Computed values

r2SCAN run on AgAuI2 (space group C2/m) finished: average distance from the Ag site to its 2 nearest neighbors = 2.724 Å